r2SCAN run on titanium disilicide (Cmcm), (100) slab, C49 structure, axes a < c < b, 15.9 Å slab, relaxed in the 1×1 cell, a cut that shares one atomic plane's atoms between the two sides, with 1 Ti and 1 Si per cell outermost on one side and 1 Ti and 3 Si per cell on the other (remark: r2SCAN probably overstates the clean faces' magnetism) finished: work function (on the side cut with 1 Ti and 1 Si per cell outermost) = 3.83 eV, work function (on the side cut with 1 Ti and 3 Si per cell outermost) = 4.38 eV
DD-PBE0 on HSE06 geometries run on diamond-cubic Ge (Fd-3m), interstitial Ti, at the measured lattice, charge +2, spin 1, about C3v symmetry, nucleus: Ge with 4 Ge at 2.44 to 2.45 Å, 5.02 Å from the atom with the most spin, mean of 3 alike finished: net spin on the atom (in its Voronoi cell) = 0.007 electrons
transition-state theory on r2SCAN+rVV10 with PBEsol's prefactor run on a single Mo adatom at a B step (with a triangular microfacet) of Pd(111) (remark: this method missed its lab check on barriers; the adatom is metastable, as it's lower once it enters or rearranges the surface; functionals disagree on its spin; the slab's magnetism may be an artefact; only a scale, as the barrier is under 3 kT) finished: rate per path of hopping on the terrace (100 °C) = 2.7e+11 s⁻¹, rate per path of hopping on the terrace (250 °C) = 6e+11 s⁻¹, rate per path of hopping on the terrace (400 °C) = 9.4e+11 s⁻¹
HSE06 run on sapphire (aluminum oxide), Li_Al center, net spin 2 μB at charge +2 and 1 μB at charge +1 (remark: such energies were too low in their lab check) finished: vertical emission energy if radiative (electron capture at charge +2) = 6.43 eV, vertical photoionization energy (hole release from charge +2) = 1.68 eV
r2SCAN-D4//ωB97X-D3(BJ) run on the gas-phase dissociative electron attachment e⁻ + TePhCl → TePh + Cl⁻ (remark: not checked against measurements) finished: thermochemical threshold energy at 0 K = -1.01 eV
HSE06 run on ordered Hf0.5Zr0.5O2 (P-1), Co_Zr center, an ordered alloy finished: distance from the Co atom to its nearest neighbour, O (charge -2) = 2.06 Å, displacement of the Co atom from the lattice site (charge -2) = 0.08 Å
r2SCAN with a full core hole run on a-In-Zn-O (cation ratio In:Zn = 1:2), O atom (of those within 4 Å) whose 1s level changes most at an O vacancy (charge +2) (remark: such values missed their lab check; a learned potential made the glass; some sites aren't minima in HSE06; some sites include a lasting rearrangement of the glass) finished: shift of the onset of the O K-edge absorption (relative to the same atom without the defect, highest of 31 sites) = 0.34 eV, scatter (1σ) of the shift of the onset of the O K-edge absorption (over 31 sites) = 0.34 eV, shift of the onset of the O K-edge absorption (relative to the same atom without the defect, mean over the 3 sites where it's bonded to 2 In and 1 Zn) = -0.32 eV, shift of the onset of the O K-edge absorption (relative to the same atom without the defect, mean over the 8 sites where it's bonded to 2 In and 2 Zn) = -0.11 eV, shift of the onset of the O K-edge absorption (relative to the same atom without the defect, mean over the 10 sites where it's bonded to 1 In and 3 Zn) = -0.07 eV, shift of the onset of the O K-edge absorption (relative to the same atom without the defect, mean over the 5 sites where it's bonded to 4 Zn) = -0.35 eV
LDA on r2SCAN geometries run on ZnS (F-43m), antiphase boundary on (112), after sliding sideways from the ideal structure, mean of two inequivalent boundaries (remark: not checked against measurements; the two boundaries charge each other, so it depends on their spacing) finished: fault energy = 2498 mJ/m²
r2SCAN+rVV10 run on β-Si3N4(10-10) with NH2 and NH coverages of 4.5 and 4.5 nm⁻², etch step (*N)2SiF2 + H2O(g) → (*N)SiF2(OH) + *NH (H2O breaking the Si-N back bond; once the site has reacted with 1 HF), 1.32 nm² cell (remark: charges from the smooth valence density) finished: total Bader charge of the atoms that came from the gas (at the transition state) = -0.16 e, total Bader charge of the atoms that came from the gas (with the products adsorbed) = -0.39 e
ωB97M-V/SMD//B3LYP-D4 run on second transition state in the aqueous cleavage of the Si-H bond of SiH(SiH3)2-H (a cluster model of silicon) by HF, 2 further explicit waters, etchant at 1 mol/L, associative path; at this point: Si-H breaks and H transfer finished: Si-H Wiberg bond order (bond to the leaving group) = 0.72, intrinsic atomic orbital charge on the central Si = 0.49 e, intrinsic atomic orbital charge on the leaving H = -0.31 e
PBE0-D3(BJ)/SMD//B3LYP-D4 run on wet-etch step in which aqueous HF2⁻ breaks the Ge-O bond of the GeO2 cluster model Ge(OGeH3)2(OH)-OGeH3, 3 further explicit waters, etchant at 1 mol/L, associative path (remark: this method missed its lab check; the vibrations don't confirm a saddle) finished: Gibbs energy of the second transition state relative to the separated reactants (H transfer, 25 °C) = 26.6 kJ/mol
HSE06 run on hafnon (hafnium silicate), P_Si-H_i, charge -1, spin 1/2, about C1 symmetry, nucleus: O with 1 P at 1.78 Å and 2 Hf at 2.09 to 2.23 Å, 1.78 Å from the atom with the most spin (remark: this charge is never the stable one) finished: isotropic ¹⁷O hyperfine coupling a = -110 MHz, axial ¹⁷O hyperfine coupling b (A∥ = a + 2b) = -12.4 MHz, quadrupole coupling eQVzz/h of ¹⁷O = -5.14 MHz, field-gradient asymmetry η = 0.51, net spin on the atom (in its Voronoi cell) = 0.096 electrons, net s spin on the atom (in its PAW sphere) = 0.012 electrons
r2SCAN + Landauer transport run on Ti solute at the fcc Al Σ5 (001) twist boundary, substituting for Al, 2.51 solute atoms per nm² (remark: this method missed its lab check on pure metals' clean boundaries; may not be converged) finished: specific resistance added to the clean boundary's = 0.296 fΩ m², specific resistance = 0.577 fΩ m², mean electron reflection probability = 45.8 %, Landauer conductance per area = 0.7932 ×10¹⁵ S/m²
r2SCAN on r2SCAN+rVV10 geometries run on bare, unpassivated (110) NiAl, C atom (in a molecule with no bond to the surface; bonded to 3 H and Pt; one of 3 alike) of intact adsorbed Pt(MeCp)Me3, coverage 1.08 per nm² finished: Bader charge of C (ground state) = -0.09 e
r2SCAN run on B_Si–H near the SiO2-on-Si(001) interface, model 3, 7.7 Å into the Si from interface 1 (remark: one site in one model; not checked against measurements) finished: binding energy (positive if bound) relative to a free H atom (charge -1 before and after) = 1.21 eV, binding energy (positive if bound) relative to a free H atom (Fermi level at the VBM of Si) = 2.17 eV, binding energy (positive if bound) relative to a free H atom (Fermi level at mid-gap of Si) = 1.79 eV, binding energy (positive if bound) relative to a free H atom (Fermi level at the CBM of Si) = 1.41 eV
r2SCAN run on amorphous Ga-Zn oxide (Ga:Zn = 1:1), Zn atom (bonded to 4 O; 3.62 Å from the defect) at an O vacancy (charge 0; the missing O was bonded to 2 Ga and 2 Zn; nearest metals Ga at 1.2 Å, Ga at 1.6 Å, Zn at 2.4 Å, Zn at 2.4 Å and Zn at 3.4 Å) (remark: not checked against measurements; a learned potential made the glass; with the core hole its sign may differ) finished: initial-state Zn 1s binding-energy shift (relative to its element's mean in the defect-free film) = -0.40 eV, initial-state Zn 1s binding-energy shift (relative to the same atom without the defect) = -0.29 eV
HSE06 ΔSCF on r2SCAN+rVV10 geometries run on (-111)-oriented monoclinic HfO2 after surface hydroxylation (2.3 × 10¹⁴ terminal and 2.3 × 10¹⁴ bridging OH groups/cm²), C atom (bonded to 3 H and C; 1.6 Å above the adsorbate-free surface's top heavy atom) of intact adsorbed Hf(NEt2)4, coverage 0.57 per nm² (remark: not checked against measurements; at best metastable, as a reacted form is lower) finished: core-level C 1s binding-energy shift (relative to C bonded to 3 H and C in gaseous Hf(NEt2)4) = -0.25 eV
LAK on r2SCAN geometries run on amorphous Ga-Zn oxide (Ga:Zn = 5:1), Ga atom (bonded to 4 O at 1.79 to 1.89 Å) (the higher in coupling of 2 such), defect-free, quenched sample 6 (remark: such values missed their lab check; a learned potential made the glass) finished: quadrupole coupling C_Q of ⁷¹Ga = -10.0 MHz
a mean-field microkinetic model on RPBE//rev-vdW-DF2 (worse than guessing on published processes) run on thermal ALD of HfSi on Si-terminated HfSi(210) (setting with b < c < a) by sequential exposure to Hf(N(CH3)2)4, SiH4 and finally H2, doses: 10 Pa for 2 s then 100 Pa for 10 s then 100 Pa for 10 s, with 5 s purges (remark: this model missed its lab check; growth from the precursor alone may be false; the model has no sink for the precursor's carbon, so any that stays limits growth; saturation is unsure, as dense layers rebuild the surface; no growth of HfSi; that may be false, as this functional puts deposition too far uphill) finished: net Hf growth per cycle (100 °C) = 0.00 atoms/nm², net Si growth per cycle (100 °C) = 0.00 atoms/nm², net Hf growth per cycle (200 °C) = 0.00 atoms/nm², net Si growth per cycle (200 °C) = 0.00 atoms/nm², net Hf growth per cycle (300 °C) = 0.00 atoms/nm², net Si growth per cycle (300 °C) = 0.00 atoms/nm²
r2SCAN+rVV10 run on otherwise clean GaAs(110), reaction H* + H* → H2(g) (recombinative desorption) at two bonded surface atoms (Ga-H and Bi-H), 1.35 nm² cell (remark: this method missed its lab check on barriers) finished: activation barrier = 0.68 eV, reverse barrier (from the adsorbed products) = 1.21 eV
r2SCAN ΔSCF on r2SCAN+rVV10 geometries run on Ta(110) (clean surface), Cl atom (in ClW; bonded to W) of reacted WCl5 (split into ClW (on Ta) and 4 × Cl (on Ta)), coverage 0.81 per nm² (remark: not checked against measurements; other products may be lower) finished: core-level Cl 2p3/2 binding-energy shift (relative to Cl bonded to H in gaseous HCl, after adding the adsorbate-free surface's work function) = -4.29 eV, initial-state part of the Cl 2p3/2 shift (relative to Cl bonded to H in gaseous HCl, after adding the adsorbate-free surface's work function) = -0.52 eV, final-state (screening) part of the Cl 2p3/2 shift (relative to Cl bonded to H in gaseous HCl, after adding the adsorbate-free surface's work function) = -3.77 eV
r2SCAN run on a-InGaZnO4 cooled at a rate of 3 × 10¹² K/s, In atom (neighbours O at 2.08, 2.11, 2.11, 2.16, 2.23 and 2.35 Å; nearest metal In at 3.20 Å; 3.78 Å from the defect) at an O vacancy holding one H (charge 0; as H on metal; the missing O was bonded to 1 In and 2 Ga; nearest metals Ga at 1.8 Å, Ga at 2.2 Å, In at 2.4 Å, In at 3.2 Å and In at 3.7 Å) (remark: not checked against measurements; a learned potential made the glass; it may ionize in a larger cell; this method's Ga and In couplings were 30 to 70% too small in two measured radicals; the isotropic part lacks core polarization; this form is never the stable one in HSE06) finished: isotropic ¹¹⁵In hyperfine coupling = 86.5 MHz, principal ¹¹⁵In hyperfine value (smallest in size) = 85.4 MHz, principal ¹¹⁵In hyperfine value (middle in size) = 85.6 MHz, principal ¹¹⁵In hyperfine value (largest in size) = 88.4 MHz
HSE06//r2SCAN+rVV10 run on fluorinated MgO(111) (13.1 nm⁻² bridging F) after adsorption of 6.6 nm⁻² HF, 0.92 nm² cell (remark: a rebuilt layer, which a real surface needn't reach) finished: shift of the vacuum level from the unmodified surface (against the potential deep in the slab) = -0.40 eV
optB86b-vdW on r2SCAN geometries run on Ta4N5 (I4/m), Ga on Ta's site (remark: not checked against measurements) finished: solution energy (against bulk Ga and bulk Ta) = 3.28 eV